First-principles data

Calculations on the reaction SiH2Cl2(g) → SiHCl2* + H* (dissociative adsorption; SiHCl2 goes to the Si adatom and H to the Si rest atom) at an adatom and the nearest rest atom (bare Si and bare Si) on clean Si(111)-(2×2) with adatoms (1.54 nm² cell) with rev-vdW-DF2//r2SCAN+rVV10 (remark: not checked against measurements) yield a precursor-state adsorption energy before reaction (negative = bound) of -0.39 eV and a reaction energy ΔE, separated reactants → product of -1.71 eV.
With DFT-PBEsol, we obtain for the band of the Si-H stretch of SiH2 bonded to two O (2 modes per cell) at the reacting site after the step O-SiH3* + H2O → O-SiH2(OH)* + H2 (earlier: SiH3(NiPr2) binds at O-H and loses NiPr2 as HNiPr2) on α-cristobalite SiO2(101) with 4.9 single silanols per nm² (1.6 nm² cell) (remark: not checked against measurements; the product may have lower forms; rough, from few k-points) an in-plane IR intensity per cell (x + y) of 160 km/mol.
Calculations on adsorbed CO on the (111) surface of iridium (1.03 nm² cell) with RPBE//rev-vdW-DF2 yield an average binding energy per adsorbate at 13.6 per nm², with negative meaning bound of -1.01 eV and an average binding energy per adsorbate at 15.5 per nm², with negative meaning bound of -0.81 eV.
Calculations on the reaction 1/2 Cl2(g) → Cl(surface) on Cl-covered Ge(100) at 3.1 Cl atoms/nm², starting from the clean p(2×2) buckled-dimer surface (1.28 nm² cell) with HSE06//r2SCAN+rVV10 (remark: r2SCAN+rVV10 missed its lab check on metals) yield a ΔE_r averaged over coverage from 0 to this value of -2.08 eV and a ΔE_r averaged over the coverage interval starting at 1.6 nm⁻² and ending at this coverage of -2.07 eV.
Calculations on the reaction MoCp(CO)2(NO)* + O* → Mo(CO)2(NO)* + cyclo[CH(O)CHCHCHCH]* on Mo(110) with harmonic transition-state theory on rev-vdW-DF2 (remark: this method missed its lab check on barriers; the path may rise further; only an estimate, as no saddle converged) yield a log10 of the forward rate constant in site⁻¹ s⁻¹ at 200 °C and unit coverages of -36.8, a log10 of the forward rate constant in site⁻¹ s⁻¹ at 300 °C and unit coverages of -27.8, a log10 of the forward rate constant in site⁻¹ s⁻¹ at 400 °C and unit coverages of -21.6 and a log10 k_b (s⁻¹ per site, unit coverages) at 300 °C of -12.3.
Calculations on the Cr_i defect in zincblende AlAs (with the pure elements as reservoirs) with rev-vdW-DF2 with HSE06 band edges (remark: a lower state may be missing; not checked against measurements) yield a defect formation enthalpy with the Fermi energy at midgap of 2.10 eV and a defect charge state q (E_F at midgap) of 1 e.
With PBEsol at r2SCAN's lattice, we obtain for the N_O-N_O complex in cubic Cu2O (Pn-3m, #224) (charge -1, D2d symmetry, local vibrational mode: the 3rd highest of 3, shared by the defect's N and N, 2-fold degenerate) (remark: its lab check passed, but had no case like this) a harm. freq. of 692 cm⁻¹.
With HSE06 on r2SCAN+rVV10 geometries, we obtain for a free-standing (100) film of 6 cation layers cut from monoclinic (P21/c) ZrO2 (with 4 H2O taken up on each face per 28 Å² cell) (remark: not checked against measurements) a total energy referenced to the bulk monoclinic (P21/c) crystal and isolated H2O molecules at T = 0 K of -175.2 meV per cation.
Calculations on the As_Si-H_i complex in 4H-SiC (4H polytype, charge 0, on the Si site with 4 C at 1.88 to 1.89 Å, atom: C with 3 Si at 1.88 to 1.91 Å and 1 As at 1.93 Å, 1.9 Å from the defect) with DFT (r2SCAN) yield a ground-state q_Bader(C) of -2.24 e and a Bader charge difference Δq of C (defective minus pristine crystal) of 0.49 e.
Calculations on the gas-phase reaction In(iPr-fmd)3 + H2O → In(OH)(iPr-fmd)2 + HiPr-fmd (iPr-fmd: N,N'-diisopropylformamidinato) with transition-state theory on ωB97M-V (remark: not checked against measurements; the saddle lies below the separated products; the reactants first form a complex; the barrier from the reactants' complex may be much higher) yield a log10(k′/s⁻¹), with k′ the pseudo-first-order rate constant at 100 Pa co-reactant and 200 °C of 5.3, a log10(k′/s⁻¹), with k′ the pseudo-first-order rate constant at 100 Pa co-reactant and 300 °C of 5.8 and a log10(k′/s⁻¹), with k′ the pseudo-first-order rate constant at 100 Pa co-reactant and 400 °C of 5.4.
With r2SCAN+rVV10, we obtain for an inhibitor layer of HCOOH (bound by HCOOH + OH* → CHO2* + H2O) on amorphous Al2O3 surface with an OH density of 7.2 nm⁻² (1.11 nm² cell, 0.9 molecules per nm²) (remark: one patch of a glass that a learned potential made; sensitive to the site; the slab has a lower form) a ⟨d(O–Al)⟩ for bonds to the surface of 1.81 angstrom, a mean Bader charge of the largest adsorbed fragment of a molecule of -0.86 e and a change in the cell's dipole moment from the uninhibited surface (positive if its positive end points outward) of 0.13 e Å.
With rev-vdW-DF2, we obtain for the reaction SiHI2* → SiI2* + H* on Si-terminated tetragonal WSi2(112) (remark: this method missed its lab check; no saddle, as the path falls straight to the products) an energy barrier of the proposed pathway from the adsorbed reactant of 0.26 eV.